First-principles data

According to LAK on r2SCAN geometries, an In atom (bonded to 6 O; 3.72 Å from the defect) at interstitial H (charge -1; as H on metal; nearest metals In at 1.9 Å, In at 2.0 Å, Zn at 2.9 Å, In at 3.1 Å and In at 3.1 Å) in amorphous In-Zn-O with In:Zn = 2:1 (remark: such values missed their lab check, which had only other elements; a learned potential made the glass; usually not the lowest form at this charge; the sign means little, as η is near 1) has a ¹¹⁵In NMR quadrupolar coupling parameter C_Q of 198 MHz. According to LAK on r2SCAN geometries, an In atom (with a share of the trapped electrons; neighbours O at 2.11, 2.20, 2.24 and 2.33 Å; nearest metal In at 2.66 Å; 3.5 Å from the defect) at interstitial H (charge -1; as a hydroxyl; nearest metals Ga at 2.3 Å, Ga at 2.6 Å, In at 2.6 Å, Ga at 2.6 Å and In at 2.7 Å) in amorphous In-Ga oxide (In:Ga = 1:1) (remark: such values missed their lab check, which had only other elements; a learned potential made the glass; metals trap two of the electrons, and in HSE06 such forms are almost never as stable as charge +1; includes a lasting rearrangement of the glass) has a ¹¹⁵In NMR quadrupolar coupling parameter C_Q of -285 MHz and an asymmetry parameter η of the electric field gradient tensor of 0.61. At the r2SCAN with semicore states level, an In atom (bonded to 6 O at 2.10 to 2.33 Å) in In-Ga-Zn oxide (amorphous, 10:1:1 metal atomic ratio) (defect-free, melt-quenched sample 5) (remark: such values missed their lab check, which had only other elements; a learned potential made the glass) shows a ¹¹⁵In NMR quadrupolar coupling parameter C_Q of -101 MHz. According to LAK on r2SCAN geometries, an In atom (bonded to 6 O; 3.77 Å from the defect) at an O vacancy holding one H (charge +1; as H on metal; the missing O was bonded to 1 In, 1 Ga and 1 Zn; nearest metals Ga at 1.8 Å, In at 2.1 Å, Zn at 2.3 Å, Ga at 3.1 Å and In at 3.7 Å) in In-Ga-Zn oxide (amorphous, 3:2:1 metal atomic ratio) (remark: such values missed their lab check, which had only other elements; a learned potential made the glass) has a ¹¹⁵In NMR quadrupolar coupling parameter C_Q of -100 MHz. According to LAK on r2SCAN geometries, an In atom (with a share of the trapped electrons; neighbours O at 2.15, 2.21, 2.34 and 2.45 Å; nearest metal Ga at 3.07 Å; 3.48 Å from the defect) at an O vacancy holding one H (charge -1; as H on metal; the missing O was bonded to 2 In and 1 Ga; nearest metals Ga at 1.8 Å, In at 2.0 Å, In at 2.4 Å, In at 3.4 Å and In at 3.5 Å) in amorphous In-Ga-O with In:Ga = 2:1 (remark: such values missed their lab check, which had only other elements; a learned potential made the glass; it may ionize in a larger cell; metals trap two of the electrons, and in HSE06 such forms are almost never as stable as charge +1; includes a lasting rearrangement of the glass) has a ¹¹⁵In NMR quadrupolar coupling parameter C_Q of 257 MHz and an asymmetry parameter η of the electric field gradient tensor of 0.64. At the LAK on r2SCAN geometries level, an In atom (bonded to 5 O at 2.08 to 2.24 Å) in amorphous In-Ga-O with In:Ga = 1:2 (defect-free, melt-quenched sample 5) (remark: such values missed their lab check, which had only other elements; a learned potential made the glass) shows a ¹¹⁵In NMR quadrupolar coupling parameter C_Q of -141 MHz. According to r²SCAN, an In atom (bonded to 6 O and 1 H; to 6 O without the defect; 2.09 Å from the defect) at an O vacancy with one H 4.1 Å away (charge -1; as H on metal; the missing O was bonded to 1 In and 3 Zn; the metals nearest to the vacant site are In at 1.4 Å, Zn at 1.8 Å, Zn at 2.1 Å, Zn at 2.7 Å and Zn at 3.3 Å) in amorphous In-Zn-O with In:Zn = 1:3 (remark: such values missed their lab check, which had only other elements; a learned potential made the glass; it may ionize in a larger cell; metals trap two of the electrons, and in HSE06 such forms are almost never as stable as charge +1) has a ¹¹⁵In NMR quadrupolar coupling parameter C_Q of 112 MHz and an asymmetry parameter η of the electric field gradient tensor of 0.85. According to LAK on r2SCAN geometries, an In atom (bonded to 5 O; to 6 O without the defect; 3.08 Å from the defect) at interstitial H (charge +1; as a hydroxyl; nearest metals Zn at 2.3 Å, Zn at 2.4 Å, Zn at 2.6 Å, In at 2.8 Å and Zn at 3.0 Å) in In-Ga-Zn oxide (amorphous, 5:1:3 metal atomic ratio) (remark: such values missed their lab check, which had only other elements; a learned potential made the glass) has a ¹¹⁵In NMR quadrupolar coupling parameter C_Q of -229 MHz. According to LAK on r2SCAN geometries, an In atom (neighbours O at 2.08, 2.13, 2.17, 2.19, 2.42 and 2.44 Å; nearest metal In at 3.27 Å; 2.18 Å from the defect) at an O vacancy (charge +2; the missing O was bonded to 4 In; nearest metals In at 2.1 Å, In at 2.2 Å, In at 2.4 Å, In at 2.6 Å and In at 3.5 Å) in amorphous In-Ga-O with In:Ga = 3:1 (remark: such values missed their lab check, which had only other elements; a learned potential made the glass; the structure isn't a minimum in HSE06) has a ¹¹⁵In NMR quadrupolar coupling parameter C_Q of 296 MHz and an asymmetry parameter η of the electric field gradient tensor of 0.44. At the r2SCAN with semicore states level, an In atom (bonded to 6 O at 2.07 to 2.52 Å) in amorphous In2O3 (defect-free, quenched sample 6) (remark: such values missed their lab check, which had only other elements; a learned potential made the glass) shows a ¹¹⁵In NMR quadrupolar coupling parameter C_Q of 178 MHz. At the LAK on r2SCAN geometries level, an In atom (bonded to 5 O at 2.04 to 2.33 Å) in amorphous In-Zn-O with In:Zn = 1:1 (defect-free, melt-quenched sample 7) (remark: such values missed their lab check, which had only other elements; a learned potential made the glass) shows a ¹¹⁵In NMR quadrupolar coupling parameter C_Q of 236 MHz. According to LAK on r2SCAN geometries, an In atom (bonded to 6 O; 3.54 Å from the defect) at interstitial H (charge -1; as H on metal; nearest metals Zn at 1.6 Å, Zn at 1.9 Å, Ga at 2.5 Å, Zn at 2.6 Å and Ga at 3.0 Å) in In-Ga-Zn oxide (amorphous, 1:1:2 metal atomic ratio) (remark: such values missed their lab check, which had only other elements; a learned potential made the glass; usually not the lowest form at this charge) has a ¹¹⁵In NMR quadrupolar coupling parameter C_Q of -153 MHz. According to r2SCAN with semicore states, an In atom (bonded to 6 O at 2.16 to 2.32 Å) in amorphous In-Zn-O with In:Zn = 5:1 (defect-free, melt-quenched sample 5) (remark: such values missed their lab check, which had only other elements; a learned potential made the glass; the sign means little, as η is near 1) has a ¹¹⁵In NMR quadrupolar coupling parameter C_Q of 141 MHz. According to HSE06 on r2SCAN geometries, an In atom (bonded to 5 O; 2.86 Å from the defect) at an O vacancy (charge +2; the missing O was bonded to 3 In and 1 Zn; nearest metals Zn at 2.4 Å, In at 2.4 Å, In at 2.5 Å, In at 2.7 Å and In at 2.9 Å) in In-Ga-Zn oxide (amorphous, 1:3:6 metal atomic ratio) (remark: such values missed their lab check, which had only other elements; a learned potential made the glass; includes a lasting rearrangement of the glass) has a ¹¹⁵In NMR quadrupolar coupling parameter C_Q of 96 MHz. At the LAK on r2SCAN geometries level, an In atom (bonded to 6 O; 2.81 Å from the defect) at interstitial H (charge +1; as a hydroxyl; nearest metals In at 2.6 Å, Ga at 2.7 Å, In at 2.7 Å, In at 2.8 Å and In at 2.8 Å) in In-Ga-Zn oxide (amorphous, 3:1:1 metal atomic ratio) (remark: such values missed their lab check, which had only other elements; a learned potential made the glass) shows a ¹¹⁵In NMR quadrupolar coupling parameter C_Q of -188 MHz. At the r²SCAN level, an In atom (bonded to 6 O; 3.71 Å from the defect) at an O vacancy with one H 2.3 Å away (charge -1; as H on metal; the missing O was bonded to 3 In and 1 Ga; the metals nearest to the vacant site are Ga at 1.8 Å, In at 2.1 Å, In at 2.3 Å, In at 2.7 Å and Zn at 3.0 Å) in In-Ga-Zn oxide (amorphous, 3:1:2 metal atomic ratio) (remark: such values missed their lab check, which had only other elements; a learned potential made the glass; the structure isn't a minimum in HSE06; it may ionize in a larger cell; metals trap two of the electrons, and in HSE06 such forms are almost never as stable as charge +1) shows a ¹¹⁵In NMR quadrupolar coupling parameter C_Q of 158 MHz and an asymmetry parameter η of the electric field gradient tensor of 0.39.